r2SCAN+rVV10 gives the reaction H* + H* → H2(g) (recombinative desorption) at neighbouring atoms of two dimers in one row (Si-H and Si-H) on otherwise adsorbate-free Si(001)-2×1 at +1.5% in-plane strain (2.44 nm² supercell) (remark: not checked against measurements; a bare dimer is flat rather than buckled in some state; on this stretched face a flat dimer may be lower) a reaction energy (to the separated products) of 2.05 eV, a reaction energy (to the adsorbed products, before desorption) of 2.09 eV and a desorption energy of the gaseous product of -0.04 eV.